First-principles data

Crystal & Symmetry & System & Method & Remark & Result \\
\hline
isolated neutral Li–Cs diatomic system & - & lowest state found, E$_{int}$/V$_{nn}$, with V$_{nn}$ the nuclear repulsion energy & scalar-relativistic r²SCAN & not checked against measurements & screening function (0.8 Å apart) 0.0338; screening function (0.9 Å apart) 0.0260; screening function (1 Å apart) 0.0204; screening function (1.1 Å apart) 0.0163; screening function (1.2 Å apart) 0.0129; screening function (1.3 Å apart) 0.0102 \\
gaseous CrO2Br & - & name: bromodioxochromium & PBE0-D3(BJ)//ωB97X-D3(BJ) & not checked against measurements; the double hybrid and the other functionals disagree & vertical ionization energy 10.82 eV \\
aqueous cleavage of the Zn-O bond of Zn(OH)(H2O)2-OIn(OH)2(H2O) (a cluster model of an oxide of In, Ga, Zn or Sn, such as IGZO or ITO) by F⁻ & - & 3 added explicit waters, c(etchant) = 1 mol/L, via initial addition of the new group to the metal & ωB97M-V/SMD//B3LYP-D4 & this method missed its lab check; the metal has fewer neighbors than in many solids, so may react far more easily than its film; the metal may hold too few waters; ωB97M-V's barriers on metals are below measured ones; forms with a further bridge, which can be much lower, were left out & Gibbs energy barrier at 25 °C (largest rise from the reactants or any minimum reached first) 34.6 kJ/mol; log10 of the Eyring rate per bond in s⁻¹ (25 °C, 1 mol/L of etchant) 6.7 \\
isolated neutral Mg–Tc diatomic system & - & lowest-energy electronic solution found, vs. two non-interacting atoms & scalar-relativistic Hartree-Fock & not checked against measurements & interaction energy (1.1 Å apart) 66.21 eV; interaction energy (1.2 Å apart) 44.19 eV; interaction energy (1.3 Å apart) 30.22 eV; interaction energy (1.4 Å apart) 21.01 eV; interaction energy (1.5 Å apart) 14.71 eV; interaction energy (1.6 Å apart) 10.56 eV \\
the reaction CH3CH(CH3)O* → CH3C(CH3)O* + H* on W(110) & - & - & r²SCAN+rVV10//rev-vdW-DF2 & not checked against measurements & reaction energy (each species adsorbed separately) -0.24 eV \\
CCC* + C* formation from the star isomer of C4* on the (111) surface of iridium & - & star-C4: three bare carbon atoms around a fourth & rev-vdW-DF2 & - & C-C distance in the transition state (breaking bond) 2.31 Å; magnitude of the transition state's imaginary frequency (rigid slab) 215 cm-1; net Bader charge on the adsorbate in the transition state -1.14 e; zero-point correction to the forward barrier -0.07 eV \\
gas-phase dissociation GaH3(SMe2) → GaH3 + Me2S & - & - & B2GP-PLYP-D3(BJ)//ωB97X-D3(BJ) & not checked against measurements & bond dissociation energy at 0 K 0.77 eV \\
isolated neutral Au–Hg diatomic system & - & lowest-energy electronic solution found, head-on encounter, energy as E$_{CM}$ & scalar-relativistic CCSD(T) & not checked against measurements & distance of closest approach (at 1 eV) 2.190 Å; distance of closest approach (at 3 eV) 2.047 Å; distance of closest approach (at 10 eV) 1.831 Å; distance of closest approach (at 30 eV) 1.597 Å; distance of closest approach (at 100 eV) 1.315 Å; distance of closest approach (at 300 eV) 1.055 Å \\
HfZrO$_4$ & Cmmm & point defect Cr$_{i}$, atoms exchanged with reservoirs of the pure elements & HSE06 hybrid DFT & a lower state may be missing; a hybrid suits this metal reservoir poorly; not checked against measurements & formation energy with Fermi level at valence band top (charge 0) 4.24 eV \\
the second intermediate in the aqueous cleavage of the Si-O bond of Si(OH)3-OH by two HF & - & 3 further explicit waters, etchant at 1 mol/L, its parts already together, associative path; at this point: adduct & ωB97M-V/SMD//B3LYP-D4 & - & Si-O Wiberg bond order (bond to the leaving group) 0.41; intrinsic atomic orbital charge on the central Si 1.93 e; intrinsic atomic orbital charge on the leaving O -0.72 e; Si-F Wiberg bond order (new bond) 0.51 \\
InGaZnO$_4$ & P2/m & point defect V$_{In}$, Ga and Zn ordered in rows, charge -2, spin 1/2, on the In site with 6 O at a mean 2.19 Å, about Cs symmetry, nucleus: Ga with 5 O at 1.87 to 2.17 Å, 4.8 Å from the atom with the most spin, mean of 2 alike & PBEsol on HSE06 geometries & the isotropic part lacks core polarization & isotropic ⁶⁹Ga hyperfine coupling a -7.94 MHz; axial ⁶⁹Ga hyperfine coupling b (A∥ = a + 2b) 0.35 MHz \\
(-111)-oriented monoclinic HfO$_2$ after surface hydroxylation (2.3 × 10¹⁴ terminal and 2.3 × 10¹⁴ bridging OH groups/cm²) & - & surface O atom (bonded to 2 H and 2 Hf; donating an H bond to O; 0.5 Å below the adsorbate-free surface's top heavy atom) beside reacted SOCl2 (split into ClOS (on Hf and O) and Cl (on Hf)), 0.76 nm⁻² coverage & HSE06 ΔSCF on r²SCAN+rVV10 geometries & its lab check passed, but had no case like this; other products may be lower & core-level O 1s binding energy (from the vacuum level of the adsorbate-free surface, calibrated to one measured line) 539.57 eV; core-level O 1s binding-energy shift (relative to the substrate's own line) 4.38 eV \\